The Ta_Nb defect in wolframite-type ScNbO4 (1/4 substitution) was studied in r²SCAN+rVV10 (remark: doubtful: it includes the strain energy of another functional's geometry), where its energy of substitution equals -0.7 eV.
Within SevenNet-l3i5 (machine-learned potential), Pt substituting for Ir in Ti2CrIr (P4/mmm) (1 in 8) is found to have an energy of substitution of 0.2 eV.
Within PBEsol, the Mo_Ta defect in trigonal TaGe2 (#153) (1/9 substitution) is found to have an energy of substitution of 0.4 eV.
Within PBEsol, Se substituting for N (site 2 of 2) in Ta2N (P-31m) (1 in 9) is found to have an energy of substitution of 5.5 eV.
Within r²SCAN+rVV10, the Se_S defect (site 2 of 3) in trigonal ordered GaTe0.625S0.375 (#156) (1/9 substitution) is found to have an energy of substitution of 0.1 eV.
Within r²SCAN, the Sn_Al defect in hexagonal Nb2WAlC2 (#186) (1/8 substitution) is found to have an energy of substitution of 1.0 eV.
Within PBEsol, the Li_Ga defect (site 2 of 3) in orthorhombic Ba2In3Ga4Sn (#21) (1/12 substitution) is found to have an energy of substitution of -0.1 eV.
Within SOGGA, the Mg_Sc defect in cubic Sc4Os7Ge6 (#229) (1/8 substitution) is found to have an energy of substitution of 2.1 eV.
The Te_Zr defect in tetragonal ZrO2 (1/8 substitution) was studied in HSE06 (remark: doubtful: it includes the strain energy of another functional's geometry), where its energy of substitution equals 9.1 eV.
Within PBEsol, the Al_Ni defect in hexagonal LaNi2Ag3 (#191) (1/12 substitution) is found to have an energy of substitution of -0.7 eV.
The Cu_Ni defect in tetragonal MnNiZn6 (#123) (1/4 substitution) was studied in r²SCAN+rVV10 (remark: doubtful: it includes the strain energy of another functional's geometry), where its energy of substitution equals 0.5 eV.
The C_Si defect in Zn2SiO4-II (1/8 substitution) was studied in r²SCAN, where its energy of substitution equals 6.1 eV.